Computed values

Na2CdGeS4 in Pc / r²SCAN+rVV10 / mass density: 3.01 g cm⁻³ / decomposition energy ΔE_d (compound minus competing phases): 23 meV atom⁻¹ / E_coh per atom: 3.41 eV/atom